PET-OMat-S (machine-learned potential) gives intermetallic Cu5NiSn2 (Pmm2) a Voigt–Reuss–Hill shear modulus of 39.95 GPa, an E_VRH of 107.4 GPa, a Poisson's ratio (Hill) of 0.344, an isotropic aggregate V_P of 4.312 km s⁻¹, a transverse acoustic velocity v_T in polycrystalline form of 2.104 km s⁻¹ and a Debye characteristic temperature from elastic data of 291.1 K. MACE-MPA-0 (machine-learned potential) gives Zr7C3N4 (C2/m) a Voigt–Reuss–Hill shear modulus of 174.8 GPa and an E_VRH of 426.4 GPa. PET-OMat-S (machine-learned potential) predicts that PtPdSi2 (P4/mmm) has a Voigt–Reuss–Hill shear modulus of 6.71 GPa, an E_VRH of 19.88 GPa, a Poisson's ratio (Hill) of 0.481, an isotropic aggregate V_P of 4.189 km s⁻¹, a transverse acoustic velocity v_T in polycrystalline form of 0.807 km s⁻¹ and a Debye characteristic temperature from elastic data of 112.9 K. r2SCAN+SOC predicts that tricesium bismuthide (Cs3Bi) (Fm-3m) (external pressure of 2 GPa) has a Voigt–Reuss–Hill shear modulus of 6.70 GPa, an E_VRH of 17.95 GPa, a stiffness matrix element C11 of 20.84 GPa, a stiffness matrix element C12 of 17.56 GPa and a stiffness matrix element C44 of 15.35 GPa. PET-MAD-S 1.6 (machine-learned potential) predicts that HfVCN (R3m) has a Voigt–Reuss–Hill shear modulus of 161.6 GPa, an E_VRH of 399.8 GPa, a stiffness matrix element C11 of 465.1 GPa, a stiffness matrix element C12 of 159.8 GPa, a stiffness matrix element C13 of 148.9 GPa and a stiffness matrix element C33 of 435.8 GPa. PET-OMat-S (machine-learned potential) gives Ga5PAs4 (R3m) a Voigt–Reuss–Hill shear modulus of 39.85 GPa, an E_VRH of 98.61 GPa, a Poisson's ratio (Hill) of 0.237, an empirically predicted hardness H_V of 6.017 GPa, an isotropic aggregate V_P of 4.880 km s⁻¹ and a transverse acoustic velocity v_T in polycrystalline form of 2.864 km s⁻¹. DFT-r2SCAN gives CsMgBiH6 (P3m1) (remark: doubtful: the cell is unstable against strain in DFT) a Voigt–Reuss–Hill shear modulus of 3.07 GPa, an E_VRH of 8.25 GPa, a stiffness matrix element C11 of 12.79 GPa, a stiffness matrix element C12 of 8.38 GPa, a stiffness matrix element C13 of 5.82 GPa and a stiffness matrix element C33 of 14.25 GPa. SevenNet-l3i5 (machine-learned potential) predicts that antiperovskite Sr3PbO has a Voigt–Reuss–Hill shear modulus of 19.73 GPa, an E_VRH of 49.30 GPa, a stiffness matrix element C11 of 57.95 GPa, a stiffness matrix element C12 of 20.16 GPa, a stiffness matrix element C44 of 20.31 GPa and a Poisson's ratio (Hill) of 0.249. SevenNet-0+D3(BJ) (machine-learned potential) predicts that the lithium strontium indium telluride Li3SrInTe4 (P-43m) has a Voigt–Reuss–Hill shear modulus of 8.43 GPa, an E_VRH of 22.79 GPa, a stiffness matrix element C11 of 40.91 GPa, a stiffness matrix element C12 of 18.09 GPa, a stiffness matrix element C44 of 6.87 GPa and a Poisson's ratio (Hill) of 0.352. PET-OMAD-S (machine-learned potential) predicts that AuGaSTe (R3m) has a Voigt–Reuss–Hill shear modulus of 14.02 GPa, an E_VRH of 38.72 GPa, a stiffness matrix element C11 of 95.95 GPa, a stiffness matrix element C12 of 65.87 GPa, a stiffness matrix element C13 of 25.98 GPa and a stiffness matrix element C33 of 76.77 GPa. DFT-PBE gives In2AlP2Sb (I-4m2) a Voigt–Reuss–Hill shear modulus of 28.49 GPa, an E_VRH of 73.08 GPa, a stiffness matrix element C11 of 103.8 GPa, a stiffness matrix element C12 of 25.03 GPa and a stiffness matrix element C13 of 42.41 GPa. PET-OMat-S (machine-learned potential) predicts that ScTaGa2 (Pmn21) has a Voigt–Reuss–Hill shear modulus of 58.55 GPa, an E_VRH of 150.0 GPa, a maximum zone-centre vibrational frequency of the computational cell of 264.1 cm-1, a Poisson's ratio (Hill) of 0.281, an isotropic aggregate V_P of 4.792 km s⁻¹ and a transverse acoustic velocity v_T in polycrystalline form of 2.643 km s⁻¹. SevenNet-l3i5 (machine-learned potential) predicts that WTaGeSi3 (P4mm) has a Voigt–Reuss–Hill shear modulus of 85.52 GPa, an E_VRH of 224.5 GPa, a stiffness matrix element C11 of 264.1 GPa, a stiffness matrix element C12 of 194.9 GPa, a stiffness matrix element C13 of 119.3 GPa and a stiffness matrix element C33 of 407.1 GPa. DFT-PBE gives Al2NP (P3m1) (remark: doubtful) a Voigt–Reuss–Hill shear modulus of 57.27 GPa, an E_VRH of 146.6 GPa, a stiffness matrix element C11 of 180.2 GPa, a stiffness matrix element C12 of 74.83 GPa, a stiffness matrix element C13 of 62.78 GPa and a stiffness matrix element C33 of 243.4 GPa. PET-OMat-S (machine-learned potential) predicts that GaAlPBi (Pmm2) has a Voigt–Reuss–Hill shear modulus of 30.74 GPa, an E_VRH of 77.20 GPa, a Poisson's ratio (Hill) of 0.256, an isotropic aggregate V_P of 4.222 km s⁻¹, a transverse acoustic velocity v_T in polycrystalline form of 2.420 km s⁻¹ and a Debye characteristic temperature from elastic data of 268.0 K. MACE-MPA-0 (machine-learned potential) predicts that the magnesium cadmium zinc selenide Mg6CdZnSe8 (C2/m) has a Voigt–Reuss–Hill shear modulus of 36.21 GPa, an E_VRH of 91.03 GPa, a Poisson's ratio (Hill) of 0.257, an isotropic aggregate V_P of 4.848 km s⁻¹, a transverse acoustic velocity v_T in polycrystalline form of 2.773 km s⁻¹ and a Debye characteristic temperature from elastic data of 332.2 K. MACE-MPA-0 (machine-learned potential) predicts that AuSbO2 (R-3m) has a Voigt–Reuss–Hill shear modulus of 15.24 GPa, an E_VRH of 42.76 GPa, a stiffness matrix element C11 of 81.05 GPa, a stiffness matrix element C12 of 54.37 GPa, a stiffness matrix element C13 of 66.51 GPa and a stiffness matrix element C33 of 180.7 GPa. GFN1-xTB (tight binding) gives cubic indium mononitride a Voigt–Reuss–Hill shear modulus of 30.81 GPa, an E_VRH of 81.60 GPa, a stiffness matrix element C11 of 110.4 GPa, a stiffness matrix element C12 of 61.00 GPa and a stiffness matrix element C44 of 35.70 GPa. DFT (LDA) gives CsCl-type thallous iodide a Voigt–Reuss–Hill shear modulus of 11.49 GPa, an E_VRH of 30.29 GPa, a total-energy difference E − E_Cmcm of 21.60 meV atom⁻¹, a Poisson's ratio (Hill) of 0.318 and an isotropic aggregate V_P of 2.320 km s⁻¹. DFT (LDA) predicts that Ge2Al2Se5 (P-3m1) has a Voigt–Reuss–Hill shear modulus of 21.39 GPa, an E_VRH of 55.28 GPa, a stiffness matrix element C11 of 107.3 GPa, a stiffness matrix element C12 of 43.43 GPa, a stiffness matrix element C13 of 20.91 GPa and a stiffness matrix element C33 of 51.10 GPa. PET-MAD-S 1.6 (machine-learned potential) gives CuAu-I ordered InGaAs2 (P-4m2) a Voigt–Reuss–Hill shear modulus of 31.95 GPa, an E_VRH of 81.01 GPa, a stiffness matrix element C11 of 105.9 GPa, a stiffness matrix element C12 of 22.93 GPa, a stiffness matrix element C13 of 44.41 GPa and a stiffness matrix element C33 of 88.18 GPa. DFT-PBE predicts that Al3GaP4 (P-43m) has a Voigt–Reuss–Hill shear modulus of 48.03 GPa, an E_VRH of 120.4 GPa, a stiffness matrix element C11 of 125.4 GPa, a stiffness matrix element C12 of 59.11 GPa and a stiffness matrix element C44 of 61.57 GPa. DFT-PBE gives Zn3SSe2 (I-4m2) a Voigt–Reuss–Hill shear modulus of 28.91 GPa, an E_VRH of 74.86 GPa, a stiffness matrix element C11 of 106.7 GPa, a stiffness matrix element C12 of 27.43 GPa and a stiffness matrix element C13 of 48.73 GPa. SevenNet-0 (machine-learned potential) gives In4PAs3 (P3m1) a Voigt–Reuss–Hill shear modulus of 18.41 GPa, an E_VRH of 48.45 GPa, a stiffness matrix element C11 of 70.57 GPa, a stiffness matrix element C12 of 33.47 GPa, a stiffness matrix element C13 of 28.53 GPa and a stiffness matrix element C33 of 72.10 GPa.